Calculated properties

We ran DFT-r2SCAN on AlCo8Zr3 in R3m and found that its average energy of a set of vacancies is 1.59 eV.

We ran r2SCAN+rVV10 on K2Cs in P63/mmc and found that its average energy of a set of vacancies is 0.41 eV.

We ran r2SCAN+rVV10 on FeB-type titanium monosilicide and found that its average energy of a set of vacancies is 2.42 eV.

We ran DFT-r2SCAN on In3Ag2 in P-3m1 and found that its average energy of a set of vacancies is 0.03 eV.

When beta-USi2 in P6/mmm is calculated with DFT-PBEsol, the average energy of a set of vacancies is 1.64 eV.

We ran DFT-r2SCAN on bcc elemental iron and found that its average energy of a set of vacancies is 2.01 eV.

When MgY2Ge2 in P4/mbm is calculated with DFT-PBEsol, the average energy of a set of vacancies is 2.03 eV.

We ran DFT-r2SCAN on ZnZr5Sb2 in I4/mcm and found that its average energy of a set of vacancies is 1.93 eV.